DFT results

formula, symmetry, case, theory, remark, result
Rb11Ag3O5, R-3m, -, r2SCAN+rVV10, -, formation energy -0.85 eV/atom
CaB₂C₁₄, Cmm2, -, DFT-r2SCAN, -, formation energy -0.09 eV/atom
Na₂MgH₄, I4/mmm, -, DFT-HSE06, -, formation energy -0.23 eV/atom
NaAlSi₆O(CN₂)₄N₆, P1, -, PBE0, without LO-TO splitting, highest zone-center phonon frequency 2483 cm-1
Cs₅SiBiAs₂, Pnma, -, DFT-r2SCAN, -, formation energy -0.54 eV/atom
Mg₂BeB₃CN, P3m1, -, DFT-r2SCAN, -, net magnetic moment 0.00 μB/atom
CuBS, R3m, -, r2SCAN+D4, -, bulk modulus 115 GPa
ZnGa₄Se₅, Cmcm, -, r2SCAN with independent particles and HSE06's gap, -, spread of the onset of absorption between polarisations 1.25 eV; electronic permittivity by independent particles 7.07; limiting solar efficiency of a film 500 nm thick 23.6 %; absorption coefficient at 589 nm 1.29 per μm
3C-SiC, F-43m, "gap: HSE06, wavelength: 589, thickness: 500", "r2SCAN with independent particles and HSE06's gap, at 589 nm", -, "refractive index at 589 nm, if that lies below the direct gap 2.53; birefringence at 589 nm, if that lies below the direct gap 0.000"
NiPt₃O₄, Cmmm, -, r2SCAN+U, the magnetic order is undecided, largest atomic moment 1.47 μB; magnetisation 0.18 T; size of the spin polarisation at Fermi level 41 %; lead of parallel spins over the best other order 3 meV per magnetic atom
Ba₂PI, R3̄m, -, r2SCAN+rVV10, -, calculated least direct gap 1.45 eV
LaPaO4, R-3m, -, DD-r2SCANH with spin-orbit coupling, -, excess of the least direct gap over the band gap by DD-r2SCANH 0.21 eV